Computed values

| formula | space group | system | functional | remark | energy of substitution [eV] |
|---|---|---|---|---|---|
| CdZn3Se2Te2 | P3m1 | Hg substituting for Cd, 1 in 4 | WC | doubtful: it includes the strain energy of another functional's geometry | 0.42 |
| GaN (gallium nitride) | - | vanadium on the gallium site, site fraction 1/24 | HSE06 | - | -0.68 |
| orthorhombic intermetallic Nb13Rh3 | Amm2, No. 38 | Au_Rh center (next to 12 Nb and 2 Rh), site fraction 1/6 | HSE06 | - | 1.02 |
| tetragonal Ca2Pt7GaSi3 (calcium platinum gallium silicide) | I-4m2, No. 119 | La_Ca center, site fraction 1/4 | r2SCAN+SOC | doubtful: it includes the strain energy of another functional's geometry | -0.51 |
| trigonal intermetallic CaScPt2Ga2 | P-3m1, No. 164 | Hf_Sc center, site fraction 1/6 | TM | doubtful: it includes the strain energy of another functional's geometry | 0.17 |
| trigonal ordered Ga0.25Al0.75Sb | P3m1, No. 156 | Cd_Ga center, site fraction 1/4 | PET-OMAD-S (machine-learned potential) | - | 0.63 |
| tetragonal intermetallic V2Au3 | P4/nmm, No. 129 | Cu_Au center (site 2 of 3), site fraction 1/24 | MACE-MPA-0 (machine-learned potential) | not the ground state | 0.23 |
| Nb | - | Mn_Nb center, site fraction 1/54 | r²SCAN | doubtful | 0.41 |
| hexagonal intermetallic La2CrAl3 | P63/mmc, No. 194 | W_Cr center, site fraction 1/6 | r2SCAN+rVV10 | - | 0.71 |
| hexagonal intermetallic Y10Ga3Bi3 | P-62m, No. 189 | Lu_Y center (next to 3 Bi, 2 Ga and 10 Y), site fraction 1/20 | r2SCAN+SOC | doubtful: it includes the strain energy of another functional's geometry | 0.27 |
| Hg2Zn6S5Se3 | R3m | Te substituting for Se (site 1 of 3), 1 in 9 | SOGGA | doubtful: it includes the strain energy of another functional's geometry | 0.78 |
| hexagonal intermetallic WRh3 | P63/mmc, No. 194 | Si_Rh center, site fraction 1/18 | MS-B86bl | doubtful: it includes the strain energy of another functional's geometry | 0.05 |
| L12 AuCu3 | - | Be_Au center, site fraction 1/8 | PET-MAD-S 1.6 (machine-learned potential) | - | 0.45 |
| Sn5S4Se6 | P3m1 | In substituting for Sn (site 4 of 5), 1 in 15 | r2SCAN+D3(BJ) | - | 0.45 |
| orthorhombic intermetallic Mg2Pd8Zn | Cmmm, No. 65 | In_Mg center, site fraction 1/6 | OFR2 | doubtful: it includes the strain energy of another functional's geometry | 0.00 |
| chalcopyrite CuBSe2 | - | S_Se center, site fraction 1/16 | rMS-RPBEl | doubtful: it includes the strain energy of another functional's geometry | -0.33 |